compound; case; functional; remark; Hill bulk modulus [GPa]; Hill shear modulus [GPa]
polar Pca2₁ phase of Hf0.5Zr0.5O2 with 18.8 cat.% In and compensating vacancies on 4.69% of O sites; zero pressure, one Hf13Zr13In6O61 SQS; DFT-LDA; "not checked against measurements; the polar phase is strongly distorted; a more distorted form of the stress-free polar phase is lower"; 212; 86
polar orthorhombic (Pca21) ZrO2 with Sn on 6.25% of the cation sites; stress-free, one quasi-random Zr30Sn2O64 cell; r2SCAN+rVV10; not checked against measurements; 193; 106
yttrium and fluorine co-doped monoclinic ZrO2 (P21/c) with cation-site and anion-site dopant fractions of 12.5% and 6.25% respectively; zero pressure, one Zr28Y4O60F4 SQS; r2SCAN+rVV10; not checked against measurements; 177; 83
polar Pca2₁ phase of HfO2 with 18.8 cat.% Nd and compensating vacancies on 4.69% of O sites; zero pressure, one Hf26Nd6O61 SQS; r2SCAN meta-GGA; "not checked against measurements; the polar phase is strongly distorted"; 200; 89
polar orthorhombic (Pca21) ZrO2 with Nb on 12.5% of the cation sites and compensating vacancies on 3.12% of the cation sites; stress-free, one quasi-random Zr27Nb4O64 cell; r2SCAN+rVV10; not checked against measurements; 171; 97
tetragonal (P42/nmc) Hf0.5Zr0.5O2 co-doped with Al on 12.5% and Ti on 6.25% of the cation sites, with compensating vacancies on 3.12% of the O sites; zero pressure, one Hf13Zr13Al4Ti2O62 SQS; r2SCAN+rVV10; "not checked against measurements; the tetragonal cell is distorted, and is tetragonal only on average"; 87; 32
polar Pca2₁ phase of HfO2 with 6.25 cat.% Er and compensating vacancies on 1.56% of O sites; zero pressure, one Hf30Er2O63 SQS; DFT (PBEsol); not checked against measurements; 213; 104
polar orthorhombic ZrO2 with both Sn substitution (3.12% of cation sites) and uncompensated O-site vacancies (3.12% of O sites); zero pressure, one Zr31SnO62 SQS; HSE06 hybrid DFT; not checked against measurements; 188; 99
polar orthorhombic (Pca21) Hf0.5Zr0.5O2 with Al on 18.8% of the cation sites and compensating vacancies on 4.69% of the O sites; stress-free, one quasi-random Hf13Zr13Al6O61 cell; DFT-LDA; not checked against measurements; 187; 86
polar orthorhombic (Pca21) ZrO2 with Y on 6.25% of the cation sites, Si on 3.12% of the cation sites and compensating vacancies on 1.56% of the O sites; stress-free, one quasi-random Zr29Y2SiO63 cell; HSE06 hybrid DFT; not checked against measurements; 191; 90
polar Pca2₁ phase of ZrO2 with 6.25 cat.% Tb and compensating vacancies on 1.56% of O sites; zero pressure, one Zr30Tb2O63 SQS; DFT-LDA; not checked against measurements; 224; 97
polar orthorhombic (Pca21) ZrO2 with In on 12.5% of the cation sites and compensating vacancies on 3.12% of the O sites; stress-free, one quasi-random Zr28In4O62 cell; DFT-LDA; not checked against measurements; 208; 90